Calculated properties

NaSrLaF6 [P3], O substituting for F (next to 8 F, 1 La, 1 Na and 2 Sr), 8.33% O; DD-r²SCANH (remark: doubtful); theoretical largest gap near EF 7.516 eV
ZnMg2N2 [C2/m], neutral Mg antisite on the Zn site, 40 atoms per supercell; r²SCAN0; theoretical largest gap near EF 2.603 eV; theoretical HOMO-LUMO energy gap ΔEHL 2.603 eV
MgGeAs2 [I-42d], Ru substituting for Ge, 1 in 8; HISS+SOC; theoretical largest gap near EF 1.436 eV; theoretical HOMO-LUMO energy gap ΔEHL 1.436 eV
beta-Si3N4 [P63/m], Mn substituting for Si, 1 in 18; HISS; theoretical largest gap near EF 2.449 eV; theoretical HOMO-LUMO energy gap ΔEHL 2.449 eV; total spin moment per cell 3 Bohr magnetons; maximum site-projected spin moment 2.571 Bohr magnetons [expt.: undoped Si3N4 (c (cubic), Fd-3m): band gap 4.8 eV]
ordered GaTe0.5S0.5, isolated sheet; HISS; theoretical largest gap near EF 2.053 eV; theoretical HOMO-LUMO energy gap ΔEHL 2.053 eV
ZrMgNa2Se4 [P2/m], neutral Zr-site vacancy, 32 atoms per supercell; RS-DDH (remark: doubtful: a hybrid seldom loses a moment, so this one has probably kept a false state from its start); theoretical largest gap near EF 1.547 eV; total spin moment per cell 0.003 Bohr magnetons; maximum site-projected spin moment 0.001 Bohr magnetons
Tl2ScLiF6 [Fm-3m], neutral Tl-site vacancy, 40 atoms per supercell; HISS; theoretical largest gap near EF 5.815 eV; theoretical HOMO-LUMO energy gap ΔEHL 0.000 eV; maximum site-projected spin moment 0.130 Bohr magnetons
Ba7Tl13ZnS14 [R3]; HSE; theoretical largest gap near EF 0.905 eV; theoretical HOMO-LUMO energy gap ΔEHL 0.697 eV; maximum site-projected spin moment 0.091 Bohr magnetons